Crystal; Symmetry; System; Theory; Remark; Result
ReGe; P213; on the lattice of ReSi; MS1; -; average DOS within approximately ±0.2 eV of the Fermi level 0.632 states/eV per atom
Ag2HgGeSe2Te2; Fmm2, orthorhombic; uniaxial [100] strain of +1.5%; r²SCAN; without LO-TO splitting; highest phonon wavenumber at q = 0 (without LO–TO splitting) 239 cm-1